First-principles data

At the PBE level, AgBiNb$_{2}$O$_{7}$ (space group I-4m2) (2.5 GPa) shows a volume of 15 Å³ per atom.
According to PBEsol, InGaO$_{3}$ (space group C2/m) (8 GPa) has a calculated smallest direct gap of 1.635 eV. Experimentally, InGaO3 (β-Ga2O3 type, C2/m) at ambient pressure has a band gap of 3.3 eV (approximate).
At the HSE06@PBE level, Ga$_{4}$AlBN$_{6}$ (space group Cm) shows a calculated smallest direct gap of 3.826 eV.
At the LDA level, ordered GeS$_{0.6}$Te$_{0.4}$ (space group I4/mmm) shows a density of 5.528 g/cm³, a mean distance to the nearest neighbour of 2.634 Å, a lattice constant a of 3.944 Å, a lattice constant c of 27.60 Å and a mean distance from the Ge site to its 6 nearest neighbours of 2.783 Å.
According to PET-OMat-S (machine-learned potential), Ag$_{2}$Ni$_{3}$SbO$_{8}$ (space group R-3m) has a volume of 12 Å³ per atom.
According to PW91, D023 MnPd$_{3}$ (antiferromagnetic order between adjacent (110) planes) (remark: doubtful) has a density of states within about 0.4 eV of the Fermi level of 0.767 states/eV per atom.
According to PBE, Ga$_{4}$AsBi$_{3}$ (space group Amm2) (remark: without LO-TO splitting) has a top optical phonon of 202 cm⁻¹.
At the GW (G0W0@PBE) level, Ca$_{3}$AsSb (space group Pmm2) shows a calculated smallest direct gap of 1.592 eV.
At the PBE level, half-Heusler MgCuSb (under biaxial strain of -1.5% in the (001) plane) shows a density of states within about 0.2 eV of the Fermi level of 0.148 states/eV per atom, an energy relative to the unstrained cell of 3.455 meV/atom and a mean in-plane stress, positive in tension of -1.699 GPa.
At the MACE-MPA-0 (machine-learned potential) level, HfVO$_{4}$ (space group Pc) shows a bulk modulus of 191 GPa.
At the GW (G0W0@PBE) level, RbAuSe (space group Cmcm) (+4.5% shear deformation between [001] and [010]) shows a calculated smallest direct gap of 3.143 eV.
According to PBE, ordered Hf$_{0.5}$Ti$_{0.5}$N (space group Pmmn) (under biaxial strain of +1.5% in the (001) plane) has a lattice constant a of 3.172 Å, a lattice constant b of 4.480 Å, a lattice constant c of 6.170 Å, a density of 9.634 g/cm³, a mean distance to the nearest neighbour of 2.185 Å and a shortest distance from Hf to its first shell of neighbours of 2.197 Å.
At the WC level, Mg3O2S (space group P-3m1) shows an energy of formation of -2.2 eV per atom.
At the PET-OMat-S+D3(BJ) (machine-learned potential) level, BiSbS$_{2}$ (space group P3m1) (under biaxial strain of +3.6% in the (0001) plane) shows a volume of 26 Å³ per atom.
According to HSE03, Sr$_{2}$ZrTiO$_{6}$ (space group P4/mbm) has a calculated band gap of 3.2 eV.
According to PBEsol, CsKHCl (space group P4mm) (uniaxial ε_[001] = +2.4%, ε$_{⊥}$ = 0) (remark: doubtful) has a hole mass (harmonic mean over directions) of 1.132 m_e.